## Li2CdGeSe2Te2 [Fmm2]
DFT-r2SCAN results
min. optical phonon freq. at Γ (imag. as negative): 43.35 cm⁻¹

## Mg3HgS4 [Cmmm], +1.8% shear strain between [100] and [010]
SevenNet-l3i5 (machine-learned potential) results
min. optical phonon freq. at Γ (imag. as negative): 56.86 cm⁻¹

## AuPtHf2 [Cmmm, No. 65]
DFT-PBEsol results
remark: doubtful: it relaxed to a cell whose proportions differ from the given one's by over 8%
min. optical phonon freq. at Γ (imag. as negative): -57.47 cm⁻¹

## TiV4W [F-43m], +2% biaxial strain in the (001) plane
SevenNet-l3i5 (machine-learned potential) results
min. optical phonon freq. at Γ (imag. as negative): 96.51 cm⁻¹

## Al2S3 (aluminum sulfide) [C2/m, No. 12]
PET-OMat-S (machine-learned potential) results
min. optical phonon freq. at Γ (imag. as negative): 81.22 cm⁻¹

## MgSc2CSn [P4/mmm, No. 123]
DFT-PBEsol results
min. optical phonon freq. at Γ (imag. as negative): 141.8 cm⁻¹

## ScAuTe2 [I-42d, No. 122]
PET-MAD-S 1.6+D3(BJ) (machine-learned potential) results
min. optical phonon freq. at Γ (imag. as negative): -27.12 cm⁻¹

## Sb2Se2Te [R3m, No. 160], -3% uniaxial strain along [0001], other dimensions held
r2SCAN+D3(BJ) results
min. optical phonon freq. at Γ (imag. as negative): 48.57 cm⁻¹

## TaS2 (tantalum disulfide) [R-3m, No. 166], +2.25% shear strain between [11-20] and [1-100]
rev-vdW-DF2 results
min. optical phonon freq. at Γ (imag. as negative): 219.3 cm⁻¹

## BaAl2GaSi [I4mm]
DFT-PBEsol results
min. optical phonon freq. at Γ (imag. as negative): 104.6 cm⁻¹

## Pb2Si [I-4m2]
DFT-HSE06 results
min. optical phonon freq. at Γ (imag. as negative): 16.93 cm⁻¹

## SnCuLiMgS4 [I-4, No. 82]
DFT-r2SCAN results
min. optical phonon freq. at Γ (imag. as negative): 83.36 cm⁻¹